At the PBEsol level, the band of the O-H stretch of hydrogen-bonded OH bonded to three Al (the 2nd highest in wavenumber of 3 such; one mode per cell) at the reacting site after the step O-H* + SiMe3(NMe2) → O-SiMe3* + HNMe2 on hydroxylated α-Al₂O₃(11̄02) (4.1 terminal OH/nm², 4.1 bridging OH/nm²) (1.2 nm² cell) (remark: not checked against measurements; the product may have lower forms) shows an IR intensity per cell with the field normal to the surface of 110 km/mol. According to rev-vdW-DF2, the band of the bend of OH bonded to Si (mixed with the Si-O stretch of OH bonded to Si; one mode per cell) at the reacting site after the step O-H* + Hf(MeCp)2Me(OMe) → O-Hf(MeCp)2Me* + MeOH on low-cristobalite SiO₂(101) (single-silanol coverage: 4.9 nm⁻²) (1.6 nm² cell) (remark: not checked against measurements; the product may have lower forms) has an IR intensity per cell with the field normal to the surface of 56 km/mol. At the r2SCAN+rVV10 level, the band of the Si-H stretch of SiH2 bonded to N and O (the higher in wavenumber of 2 such; one mode per cell) at the reacting site before the step O-SiH2(NHtBu)* + H2O → O-SiH2(OH)* + tBuNH2 (earlier: SiH2(NHtBu)2 binds at O-H and loses NHtBu as tBuNH2) on a-InGaZnO₄ surface at a coverage of 6.9 OH/nm² (1.2 nm² cell) (remark: not checked against measurements; one small patch, and a learned potential made the glass) shows an IR intensity per cell with the field normal to the surface of 31 km/mol. According to PBEsol, the band of the antisymmetric C-H stretch of CH3 bonded to C (12 modes per cell) at the reacting site after the step Si-H* + Hf(NEt2)4 → Si-Hf(NEt2)3* + HNEt2 on H/Si(100)-(2×1) at 1 ML coverage (one H on each dimerized Si) (1.2 nm² cell) (remark: not checked against measurements; the product may have lower forms) has an IR intensity per cell with the field normal to the surface of 38 km/mol. According to r2SCAN+rVV10, the band of the bend of OH bonded to three La (mixed with the bend of OH bonded to two La; the 2nd highest in wavenumber of 3 such; 2 modes per cell) at the reacting site before the step O-H* + MoO2Cl2 → O-MoO2Cl* + HCl on hydroxylated hexagonal La₂O₃(0001) surface with 10.0 OH/nm² (1.2 nm² cell) (remark: not checked against measurements; one of several forms of this termination) has an IR intensity per cell with the field normal to the surface of 29 km/mol. At the r2SCAN+rVV10 level, the band of the skeletal bend at Ru bonded to six C and three Mo (one mode per cell) at the reacting site after the step Ru(dmbd)(CO)3 → Ru(dmbd)(CO)2* + CO* (dmbd = 2,3-dimethylbutadiene) on Mo(110) (clean) (1.1 nm² cell) (remark: not checked against measurements; the product may have lower forms) shows an IR intensity per cell with the field normal to the surface of 0.2 km/mol. At the r2SCAN+rVV10 level, the band of the rock of CH3 bonded to two Rh (2 modes per cell) at the reacting site after the step OMe* → O* + CH3* (earlier: OMe is adsorbed alone) on Rh(111) (clean) (1.0 nm² cell) (remark: not checked against measurements; the product may have lower forms) shows an IR intensity per cell with the field normal to the surface of 0.0 km/mol. According to PBEsol, the band of the rock of CH3 bonded to Ru and Si (mixed with the rock of CH3 bonded to Si; the 3rd highest in wavenumber of 3 such; 3 modes per cell) at the reacting site before the step Cl* + SiMe3* → SiMe3Cl (earlier: SiMe3Cl dissociates at its bond to Cl) on Ru(0001) (clean) (1.0 nm² cell) (remark: not checked against measurements) has an IR intensity per cell with the field normal to the surface of 1.4 km/mol. At the r2SCAN+rVV10 level, the band of the symmetric N-H stretch of weakly hydrogen-bonded NH2 bonded to Si (6 modes per cell) at the reacting site before the step N-H* + HfBr4 → N-HfBr3* + HBr on β-Si3N4(0001) with 6.0 NH2 and 6.0 NH per nm² (1.5 nm² cell) (remark: not checked against measurements) shows an IR intensity per cell with the field normal to the surface of 0.0 km/mol. According to PBEsol, the band of the antisymmetric deformation of CH3 bonded to Si (2 modes per cell) at the reacting site after the step SiH3CH3(g) → SiH2CH3* + H* (at the two atoms of one dimer (bare Si and bare Si)) on Si₀.₂₅Ge₀.₇₅(001)-2×1 (clean) (2.5 nm² cell) (remark: not checked against measurements; the product may have lower forms; rough, from few k-points) has an IR band intensity per simulation cell (sum over both field directions parallel to the surface) of 31 km/mol. According to PBEsol, the band of the bend of OH bonded to three Mg (the 2nd highest in wavenumber of 4 such; one mode per cell) at the reacting site after the step O-H* + Hf(NMe2)4 → O-Hf(NMe2)3* + HNMe2 on MgO(111) with a bridging OH density of 13.1 nm⁻² (0.9 nm² cell) (remark: not checked against measurements; the product may have lower forms; rough, from few k-points) has an IR band intensity per simulation cell (sum over both field directions parallel to the surface) of 77 km/mol. According to r2SCAN+rVV10, the band of the C-H stretch of CH2 bonded to C and N (the higher in wavenumber of 2 such; one mode per cell) at the reacting site after the step O-H* + Hf(NEtMe)4 → O-Hf(NEtMe)3* + HNEtMe on fully passivated Ge(100)-2×1 with one OH on each dimer atom along one side of the row and one H on each along the other (1.3 nm² cell) (remark: not checked against measurements; the product may have lower forms) has an IR intensity per cell with the field normal to the surface of 2.4 km/mol. According to PBEsol, the band of the antisymmetric Zr-O stretch of OH bonded to two Zr (2 modes per cell) at the reacting site after the step O-H* + MoO2Cl2 → O-MoO2Cl* + HCl on hydroxylated m-ZrO₂(001) with 7.5 bridging OH/nm² (1.1 nm² cell) (remark: not checked against measurements; the product may have lower forms; less sure, as it couples to atoms that were held) has an IR intensity per cell with the field normal to the surface of 3.7 km/mol. At the r2SCAN+rVV10 level, the band of the C-H stretch of CH3 bonded to N (the 4th highest in wavenumber of 6 such; 2 modes per cell) at the reacting site after the step Hf(NMe2)4 → Hf(NMe2)3* + NMe2* on bare (101̄0) surface of AlN (0.9 nm² cell) (remark: not checked against measurements; the product may have lower forms) shows an IR intensity per cell with the field normal to the surface of 15 km/mol. At the r2SCAN+rVV10 level, the band of the antisymmetric N-C stretch of CH3 bonded to N (mixed with the rock of CH3 bonded to N; the lower in wavenumber of 2 such; one mode per cell) at the reacting site after the step Hf(NMe2)4 → Hf(NMe2)3* + NMe2* on bare Al(111) (1.1 nm² cell) (remark: not checked against measurements; the product may have lower forms) shows an IR intensity per cell with the field normal to the surface of 0.0 km/mol. According to r2SCAN+rVV10, the band of the rock of CH2 bonded to C and Ir (mixed with the rock of CH3 bonded to C; one mode per cell) at the reacting site before the step Et* + H* → C2H6 (earlier: C2H6 dissociates at a bond to H) on bare Ir(111) (1.0 nm² cell) (remark: not checked against measurements) has an IR intensity per cell with the field normal to the surface of 0.0 km/mol.